Relaxed structures from a DFT study of the reaction Si3H8* → SiH3SiHSiH3* + H* on Si-terminated Mo3Si(110) precovered with 8.9 Cl per nm²

They can include metastable forms and reference structures, such as a clean host or a free molecule. Learned potentials proposed many of the starting structures, and made any amorphous part.

A slab (Cl12Mo48Si24), relaxed in rev-vdW-DF2 with the first 32 atoms held:
84
Lattice="11.9807 0 0 -3.9936 11.2955 0 0 0 27.5" pbc="T T F"
Si 5.99 0 6
Si 9.984 1.412 6
Si 1.997 2.824 6
Si 5.99 4.236 6
Si -1.997 5.648 6
Si 1.997 7.06 6
Si 5.99 8.472 6
Si -1.997 9.884 6
Mo 0.499 0.706 6.865
Mo 3.494 0.706 6.865
Mo -0.499 3.53 6.865
Mo 8.486 3.53 6.865
Mo 4.493 6.354 6.865
Mo 7.488 6.354 6.865
Mo 0.499 9.178 6.865
Mo 3.494 9.178 6.865
Mo 7.987 0.706 7.729
Mo 5.99 2.118 7.729
Mo 3.994 3.53 7.729
Mo 1.997 4.942 7.729
Mo 0 6.354 7.729
Mo -1.997 7.766 7.729
Mo 7.987 9.178 7.729
Mo 5.99 10.589 7.729
Mo 1.498 2.118 8.594
Mo 10.483 2.118 8.594
Mo 6.489 4.942 8.594
Mo 9.485 4.942 8.594
Mo 2.496 7.766 8.594
Mo 5.491 7.766 8.594
Mo -1.498 10.589 8.594
Mo 1.498 10.589 8.594
Si 3.99 1.423 9.414
Si 7.999 2.842 9.429
Si -0.039 4.233 9.429
Si 8.004 7.03 9.435
Si 3.993 9.863 9.44
Si -3.983 11.278 9.433
Si 3.982 5.669 9.453
Si -0.009 8.451 9.453
Mo 9.469 0.623 10.294
Mo 6.533 0.784 10.283
Mo 5.41 3.492 10.303
Mo 2.496 3.616 10.301
Mo 1.426 6.298 10.302
Mo -2.51 9.088 10.319
Mo 6.573 9.216 10.315
Mo -1.457 6.393 10.444
Mo 2.002 0.729 11.076
Mo -0.01 2.09 11.148
Mo 9.977 3.459 11.135
Mo 7.935 4.924 11.133
Mo 0.019 10.626 11.131
Mo 5.985 6.353 11.166
Mo 4.019 7.771 11.174
Mo 1.993 9.229 11.164
Mo 4.401 2.075 11.997
Mo 7.506 2.167 11.968
Mo 8.405 7.61 12.045
Mo 4.463 10.547 11.989
Mo 0.396 4.736 12.053
Mo 3.561 5.011 12.054
Mo 7.582 10.676 12.052
Mo -0.291 8.027 12.228
Si 1.867 6.788 12.735
Si -1.966 9.928 12.659
Si 5.976 0.228 12.8
Si 9.987 1.208 12.838
Si 1.997 2.823 12.774
Si 5.813 4.159 12.841
Si 6.177 8.525 12.821
Si -1.73 5.959 12.963
Cl 8.895 4.104 13.34
Cl 3.149 8.823 13.419
Cl 2.98 5.902 14.442
Cl 8.849 6.963 14.448
Cl -3.088 10.475 14.419
Cl -0.336 4.896 14.474
Cl -0.11 8.27 14.604
Cl 2.176 2.405 14.828
Cl 5.628 0.016 14.857
Cl 10.12 1.607 14.9
Cl 6.154 4.386 14.904
Cl 5.854 8.335 14.895
